{"formula": "zinc-blende Si0.5Ge0.5", "xc": "Tersoff (force field)", "volume [Å³/atom]": 21.3}
{"formula": "W3Ge2Si4", "sg": "Cm", "xc": "r2SCAN meta-GGA", "volume [Å³/atom]": 14.0}
{"formula": "Ti2CuAl", "sg": "P4/mmm", "case": "+1% biaxial strain in the (001) plane", "xc": "GGA-PBEsol", "volume [Å³/atom]": 14.9}
{"formula": "MnFeNiO4", "sg": "Imma", "case": "at 7.5 GPa", "xc": "GGA-PBEsol", "volume [Å³/atom]": 9.5}